Calculated properties

hybrid DFT (HSE06) run on wurtzite GaN (space group P6₃mc, #186), missing N atom (VN), charge 0, spin 1/2, about Cs symmetry, nucleus: N with 4 Ga at 1.94 to 1.95 Å, 3.82 Å from the atom with the most spin, mean of 2 alike finished: ¹⁴N Fermi contact hyperfine constant = 20.9 MHz, ¹⁴N anisotropic hyperfine constant b (A∥ = a + 2b) = 1.68 MHz, local spin population from Voronoi analysis = 0.039 electrons, site-projected net spin of s character (PAW sphere) = 0.007 electrons, PAW-sphere p spin population of the atom = 0.022 electrons
PBE0-D3(BJ)//ωB97X-D3(BJ) run on gas-phase dissociative ionization e⁻ + AlMe(NMe2) → AlMe⁺ + NMe2 + 2 e⁻ (remark: not checked against measurements) finished: 0 K thermochemical limit for the reaction = 10.05 eV
optB88-vdW//rev-vdW-DF2 run on PtSi(011) surface reaction cyclo[C(CH₃)(SiH)CHCHCHCH]* → cyclo[C(CH₃)(Si)CHCHCHCH]* + H* (silicon termination, unit cell with b < a < c) (remark: the same calculation in rev-vdW-DF2 missed its lab check) finished: activation barrier relative to the adsorbed reactant = 0.52 eV
DFT (PBEsol) run on rutile TiO2, (001) film strained 50% of the way to the lattice of WO2, space group I-4, the ideal rutile cell's axes a ≤ b (remark: the same calculation in PBEsol on the r2SCAN+rVV10 structure missed its lab check) finished: optical dielectric constant along the a axis = 6.38, relative permittivity at optical frequencies for E ∥ b = 6.38, ε^∞_cc = 8.33
r2SCAN+rVV10//rev-vdW-DF2 run on the reaction cyclo[CH2CH2CH2CH2CH]* → cyclo[CH2CH2CH2CHCH]* + H* on Al/Co-terminated CoAl(110) (remark: not checked against measurements; the slab's lower magnetic state isn't used) finished: reaction energy relative to isolated adsorbed species, without coadsorbate interactions = -0.93 eV
DFT (r2SCAN) run on amorphous InGaZnO₄, In atom (bonded to 5 O; to 6 O without the defect; 3.72 Å from the defect) at an O vacancy (charge +2; the missing O was bonded to 3 In and 1 Zn; nearest metals Zn at 1.7 Å, In at 2.2 Å, In at 2.3 Å, Ga at 3.1 Å and Ga at 3.3 Å) (remark: not checked against measurements; a learned potential made the glass; includes a lasting rearrangement of the glass; without the cell's charged background, about 0.2 eV higher per unit of positive charge; with the core hole its sign may differ) finished: In 1s XPS binding energy shift (initial-state approximation) referenced to the mean of all In sites in the defect-free film = 0.29 eV, In 1s binding energy shift without final-state effects, relative to the same atom in the absence of the defect = 0.23 eV
RPBE//rev-vdW-DF2 run on TaCl₃ on N-terminated ε-TaN(101̄1) (remark: the same calculation in rev-vdW-DF2 missed its lab check on binding energies; may be bound too weakly, as this method favours another spin) finished: Gibbs free energy change on adsorption (harmonic) at 200 °C and 10 Pa = -2.79 eV, Gibbs free energy change on adsorption (harmonic) at 300 °C and 10 Pa = -2.52 eV, Gibbs free energy change on adsorption (harmonic) at 400 °C and 10 Pa = -2.25 eV
hybrid DFT (HSE06) run on rutile TiO2 (space group P42/mnm), La on Ti's site finished: nearest-neighbour distance d_NN of La (neighbour: O), charge +1 = 2.23 Å, off-center displacement of La (charge state +1) = 0.58 Å, nearest-neighbour distance d_NN of La (neighbour: O), charge -1 = 2.22 Å, off-center displacement of La (charge state -1) = 0.35 Å